- bare TiN(100) versus amorphous SiO2 with 4.1 OH per nm², initial uptake of (2,4-dimethylpentadienyl)(ethylcyclopentadienyl)ruthenium after the inhibitor butanal (100 Pa; a layer with a one-molecule gap in each cell wherever it stays), at 10 Pa precursor: transition-state theory on rev-vdW-DF2//r2SCAN+rVV10 (no better than guessing on published processes) (remark: this method missed its lab check on sticking probabilities; first steps on ideal surfaces, not a film's selectivity; one patch of a glass that a learned potential made; the limits are for a further step that takes 1 s or no time; the slab has a lower form; this approach missed its lab check on selectivity; uptake on SiO2 is rough; uptake on TiN(100) may be too low) lower-bound estimate of the decadic logarithm of the uptake-rate ratio of TiN(100) to SiO2 at 150 °C -59.5, upper-bound log10 uptake-rate ratio TiN(100)/SiO2 at 150 °C -50.1